Calculated properties

RuIr$_2$ (Pnma) by r2SCAN → reflectance at 58.4 nm by TDDFT 34.8 %, reflectance at 30.4 nm by TDDFT 2.38 %, depth of absorption at 58.4 nm by TDDFT 3.3 nm, depth of absorption at 30.4 nm by TDDFT 15.1 nm
SnSb$_2$ (Cmmm) by G0W0@r²SCAN → lifetime of electrons at 2 eV by G0W0 9.3 fs, inelastic mean free path of electrons at 2 eV by G0W0 13.5 nm, inelastic mean free path of electrons at 5 eV by G0W0 3.3 nm, lifetime of holes at 2 eV by G0W0 7.7 fs, inelastic mean free path of holes at 2 eV by G0W0 8.6 nm
Ta$_2$Nb$_6$O (I4/mmm) by r2SCAN → bulk modulus 203 GPa
NdSmO$_3$ (R-3), (01-12)-oriented surface by r²SCAN+rVV10 → surface energy 1.21 J/m²
VRuRh$_5$Ir (Immm) by r2SCAN → largest atomic moment 0.73 μB, magnetisation 0.08 T, size of the spin polarisation at Fermi level 2 %, lead of parallel spins over the best other order 8 meV per magnetic atom
Ni2O3 (R-3c), (01-12) surface by r2SCAN → work function 5.58 eV
Tl$_2$Pb$_2$O$_3$ (I2$_1$3) by HSE06 with spin-orbit coupling → band gap with spin-orbit coupling in HSE06 2.63 eV, spin splitting at the valence edge in HSE06 0.000 meV, linear coefficient of the valence edge's spin splitting in HSE06 0.13 eV Å, share of Rashba's pattern in the valence edge's spins in HSE06 0.00 %, share of the valence edge's spins on one axis in HSE06 33 %, overall share of the valence edge's spins on one axis in HSE06 33 %
KNaMgBr$_2$Cl$_2$ (Pnma) by DD-r²SCANH with spin-orbit coupling → computed band gap 8.01 eV